formula & symmetry & system & method & remark & result \\
\hline
rhombohedral Sr3Bi2Se6 & R-3m & under uniaxial strain of -1.5% in the [1-100] direction, other dimensions fixed & HISS & - & theoretical E_g^dir 1.460 eV \\
AgNCO & Cmcm & - & LDA & doubtful: it relaxed to a cell whose proportions differ from the given one's by over 8% & cell volume per atom 14 Å3/atom \\
tetragonal ordered ZnS0.5Se0.5 & I-42d & (110) biaxial strain, ε = -1% & Stillinger-Weber (force field) & - & cell volume per atom 21 Å3/atom \\
monoclinic Y4Zr2CN5 & C2/m & - & PET-OMat-S (machine-learned potential) & - & Hill-averaged shear modulus G_H 124.7 GPa; aggregate Young's modulus Y (VRH) 300.7 GPa; highest phonon frequency at q = 0 for the cell used in the calculation 566.8 1/cm; E_mix (ref. Y2ZrN3 and Y2ZrC3, both P-3m1) 9.393 meV/atom; Poisson's ratio from the Hill-averaged bulk and shear moduli 0.205; polycrystalline longitudinal sound velocity 7.404 km/s \\